DFT results

With HISS+SOC, we obtain for the (010) surface of BaAgSbSe3 (space group P2_1/m) (10.6 Å thick) (remark: doubtful: it includes the strain energy of another functional's geometry) a surface energy per unit area of 0.4 J m-2.
With mBEEF, we obtain for neutral cobalt on the copper site (CoCu) (next to 8 Al, 5 Cu and 1 Ru) in Ru2CoCu2Al5 (space group P4mm) (40-atom supercell) (remark: doubtful) a net μ_spin per cell of 3.62 μB and a largest on-site spin moment of 1.379 μB.
Calculations on the (110) surface of CoCuAl2 (space group Fm-3m) (4.1 Å thick) with SevenNet-0 (machine-learned potential) yield a surface energy per unit area of 1.3 J m-2.
With LDA, we obtain for TaNb2W4Mo (space group Pmmm) a mean density of states in a window of roughly ±0.4 eV centred on EF of 0.534 states/eV per atom.
With r2SCAN, we obtain for the (11-20) surface of FrKCl2 (space group R-3m) (11.7 Å film) an ionisation energy of 5.8 eV.
With N12, we obtain for bismuth substituting for sulfur (BiS) (site 3 of 3) in Y3MnAlS7 (space group P6_3) (1 out of 14) (remark: not the ground state; doubtful: the moment doesn't fit the electron count, so bands are partly filled on this k-mesh) a net μ_spin per cell of 8.504 μB and a largest on-site spin moment of 3.767 μB.
With PET-OMAD-S (machine-learned potential), we obtain for CaLa4Au5 (space group P4/mmm) a cell volume per atom of 25 A^3/atom.
Calculations on the (001) surface of GeSi4 (space group I4_1/amd) (6.8-Å-thick slab passivated with hydrogen) with HSE06 yield a calculated energy gap of 2.4 eV. In experiments on Si0.8Ge0.2 (alloy, amorphous), the optical gap is 1.62 eV (film, hydrogenated (a-Si1-xGex:H), glow discharge).
With BEEF-vdW, we obtain for neutral silver on the lanthanum site (AgLa) in LaAg5 (space group F-43m) (La-rich case, periodic cell with 24 atoms) (remark: doubtful: it includes the strain energy of another functional's geometry) an E_form of 2.0 eV.
With SevenNet-0 (machine-learned potential), we obtain for VCr2Co5 (space group I4/mmm) a polycrystalline shear modulus in the Voigt-Reuss-Hill approximation of 51.19 GPa, an isotropic Young's modulus in the Voigt–Reuss–Hill (VRH) scheme of 139.9 GPa, an elastic stiffness constant C11 of 268.8 GPa, an elastic stiffness constant C12 of 89.88 GPa, an elastic stiffness constant C13 of 162.1 GPa and an elastic stiffness constant C33 of 215.3 GPa.
Calculations on Pt2PdSn6 (space group P-3m1) with PET-OMat-S (machine-learned potential) (remark: without LO-TO splitting) yield an ω_max(Γ) of 139 cm^-1.
With r2SCAN, we obtain for a neutral Ti vacancy in Ti2ZnAl3 (space group P63/mmc) (36-atom cell) a mean density of states in a window of roughly ±0.4 eV centred on EF of 0.563 states/eV per atom.
Calculations on RbTlIn2I3Cl (space group Pm) with HSE06 yield a θD from elastic constants of 94.09 K.
With PET-OMat-S (machine-learned potential), we obtain for Cs2Fe4Sb3P (space group Amm2) a cell volume per atom of 25 A^3/atom.
Calculations on selenium substituting for oxygen (SeO) in scandium oxide fluoride (space group P4_12_12) (1 out of 16) with DD-r²SCANH yield a calculated maximum bandgap in the neighbourhood of the Fermi energy of 6.157 eV and a calculated occupied-unoccupied gap of 6.157 eV.
With HSE06, we obtain for the (11-20) surface of AgTlO2 (space group R-3m) (3.4 Å thick) a calculated minimum direct energy gap of 1.987 eV.
Calculations on Ca6Ta6W2N15Cl (space group R3m) with HSE06 yield a mean density of states in a window of roughly ±0.4 eV centred on EF of 0.316 states/eV per atom.
With MACE-MPA-0 (machine-learned potential), we obtain for lanthanum orthoantimonate (space group I4_1/a) (remark: without LO-TO splitting) an ω_max(Γ) of 696 cm^-1.
With optPBE-vdW, we obtain for the (010) surface of Ti4TaMn (space group C2/m) (8.9 Å thick) (remark: doubtful: it includes the strain energy of another functional's geometry) a surface energy per unit area of 2.1 J m-2.
Calculations on Sc6Zn5Si (space group Cmmm) with PBEsol yield a cell volume per atom of 18 A^3/atom.
With HSE06, we obtain for Pb substituting for Bi (4-fold site) in Ba2Pd4SbBi3 (space group C222) (1 in 9) a substitution energy E_sub of 0.2 eV.
With TM, we obtain for zirconium substituting for titanium (ZrTi) (14-fold site) in Ti10Sn7 (space group P-31m) (1 out of 20) (remark: doubtful: it includes the strain energy of another functional's geometry) a substitution energy E_sub of -0.1 eV.
Calculations on the (110) surface of Y5RhAu4 (space group P4/mmm) (9.9 Å film) with HISS (remark: doubtful) yield a mean density of states in a window of roughly ±0.2 eV centred on EF of 0.565 states/eV per atom.
Calculations on the (11-20) surface of HfTaNb2C4 (space group R3m) (6.3 Å thick) with HSE06 yield a mean density of states in a window of roughly ±0.2 eV centred on EF of 0.292 states/eV per atom.